optPBE-vdW run on Mg2 O3 S1 Zr1 (Cm, no. 8) finished: formation energy = -2.8 eV per atom
PBEsol on HSE06 bands + spin-orbit coupling run on S4 Sn1 Ti1 (P3̄m1, no. 164), biaxially strained by +1.5% in the (0001) plane finished: electron mobility at 300 K (mean over directions) = 13.21 cm²/(V s), electron mobility at 300 K (in the strained plane, on average) = 17.92 cm²/(V s), electron mobility at 300 K (normal to the strained plane) = 3.810 cm²/(V s), hole mobility at 300 K (mean over directions) = 19.03 cm²/(V s), hole mobility at 300 K (in the strained plane, on average) = 10.56 cm²/(V s), hole mobility at 300 K (normal to the strained plane) = 35.97 cm²/(V s)
mBJ run on elpasolite Rb₂NaAlF₆ finished: theoretical band gap = 10.8 eV
DFT (PBEsol) run on Cu2 Ru1 W1 (Ama2, no. 40) finished: lowest optical phonon at the zone centre (negative if imaginary) = 85.14 cm⁻¹, electron-phonon coupling constant λ = 0.552, electrons' mean free path at 300 K = 3.739 nm
PET-OMat-S (machine-learned potential) run on F6 Mn1 V1 (R3̄, no. 148) finished: bulk modulus = 12 GPa
r2SCAN+rVV10 run on TiRuGe (P-62m) finished: volume = 15 Å³ per atom
DFT (PBEsol) run on S4 Sr5 Te1 (I4/m, no. 87) finished: hole mass (harmonic mean over directions) = 0.483 m_e, highest zone-centre vibration of the computed cell = 233.4 cm⁻¹
DFT (PBEsol) run on Y2ScInN4 (I4/mmm) finished: formation energy = -1.4 eV per atom
PET-OMAD-S (machine-learned potential) run on chalcopyrite CdSnAs₂ finished: volume = 28 Å³ per atom
hybrid DFT (HSE06) run on Te2 Tl1 Y1 (R3̄m, no. 166) finished: volume = 35 Å³ per atom
HISS run on In2 Nb1 V5 (I4/mmm, no. 139) finished: volume = 15 Å³ per atom
DFT (r2SCAN) run on Al1 In1 Mg1 Sc1 (Pmmm, no. 47) finished: electron-phonon coupling constant λ = 0.172, electrons' mean free path at 300 K = 20.97 nm
DFT (r2SCAN) run on Co2 Ge1 (Fm3̄m, no. 225) (remark: doubtful: the run may have ended in a false, metastable or unconverged electronic or spin state) finished: highest zone-centre vibration of the computed cell = 259.3 cm⁻¹
DFT (LDA) run on Ba1 O6 Pb1 S1 (P312, no. 149) finished: mean electronic relative permittivity = 4.268, long-wavelength refractive index (mean over directions) = 2.066, birefringence (extraordinary less ordinary index) = -0.363
DFT (r2SCAN) run on In1 Pt1 (P6₃/mmc, no. 194) finished: density of states within about 0.2 eV of the Fermi level = 0.313 states/eV per atom, mean Fermi velocity = 9.177 10⁵ m/s, Drude plasma energy (mean over directions) = 6.729 eV, Drude plasma energy (in the basal plane) = 7.370 eV, Drude plasma energy (along c) = 5.218 eV, resistivity times mean free path, ρλ (mean over directions) = 12.54 10⁻¹⁶ Ω m²
LMBJ run on LuSbO4 (Cmmm) (remark: doubtful) finished: hole mass (harmonic mean over directions) = 2.246 m_e
hybrid DFT (HSE06) run on Cl1 I5 Rb2 Zr1 (I4mm, no. 107) finished: formation energy = -1.6 eV per atom
DFT (r2SCAN) run on Ba1 O6 Se2 Sr1 (R3̄, no. 148), [11̄00] axis strained uniaxially by +1% finished: energy relative to the unstrained cell = 0.332 meV/atom, uniaxial stress, positive in tension = 0.602 GPa
DFT (r2SCAN) run on Fe4 Sc1 Ti1 (F4̄3m, no. 216) (remark: doubtful) finished: density of states within about 0.4 eV of the Fermi level = 0.423 states/eV per atom, spin polarisation near the Fermi level = -6.61 %, largest spin moment on one atom = 2.539 μB
DFT (r2SCAN) run on Li2ZnSnSe2Te2 (C2), on the lattice of Li2CdSnSe2Te2 finished: lowest optical phonon at the zone centre (negative if imaginary) = 60.93 cm⁻¹
hybrid DFT (HSE06) run on As1 Ga3 In1 N3 (Cm, no. 8), ε_biax = +3% in the (010) plane, all other strains zero finished: density of states within about 0.2 eV of the Fermi level = 0.050 states/eV per atom, energy relative to the unstrained cell = 25.40 meV/atom, mean in-plane stress, positive in tension = 8.507 GPa
MS1 run on La2 Mg1 O6 Ti1 (C2/m, no. 12) finished: theoretical band gap = 3.8 eV
PET-OMat-S (machine-learned potential) run on Lu1 Mo5 (P4/mmm, no. 123) finished: volume = 17 Å³ per atom
DFT (PBEsol) run on Al1 Bi2 In1 (I4̄2d, no. 122), lattice parameters set to InGaBi₂ values finished: theoretical band gap = 0.0 eV